Computed values

1. CdLa2O6V [R-3, #148]: PBEsol+U net magnetization 0.10 μ_B/atom
2. Mn3N [P6_322, #182]: DFT-PBEsol (remark: not the ground state) net magnetization 0.63 μ_B/atom
3. PdNi2Ga [P4/mmm], +1.6% biaxial strain in the (110) plane, other dimensions held: revTPSS net magnetization 0.21 μ_B/atom
4. FeLuO6Sr2 [Fm-3m, #225]: WC (remark: not the ground state) net magnetization 0.30 μ_B/atom
5. InNiF6 [R-3], +3% uniaxial strain along [0001], other dimensions held: DFT-PBEsol net magnetization 0.12 μ_B/atom
6. Ca3EuZn2 [P4mm, #99]: LDA (VWN) net magnetization 1.19 μ_B/atom
7. Ag2CoSn [P6_3/mmc, #194]: mTASK (remark: doubtful) net magnetization 0.40 μ_B/atom
8. Cd2I6Mn [P-31m, #162]: DSH net magnetization 0.56 μ_B/atom